Computed values

Within DFT (r2SCAN), an O atom (neighbours Ga at 1.93 Å (which has 5 O), Ga at 2.09 Å (5 O), In at 2.14 Å (5 O); H at 1.77 Å; 1.78 Å from the defect) at an O vacancy holding one H (charge 0; as H on metal; the missing O was bonded to 1 In, 1 Ga and 1 Zn; nearest metals Ga at 1.6 Å, In at 1.8 Å, Ga at 2.6 Å, Ga at 3.5 Å and Ga at 3.6 Å) in non-crystalline InGaZnO₄ (remark: a learned potential made the glass; the structure isn't a minimum in HSE06; this form is never the stable one in HSE06) is found to have a spin-up minus spin-down s-electron count in the atomic PAW sphere of 0.004 electrons and a p spin population ρp inside the atom's PAW sphere of 0.057 electrons.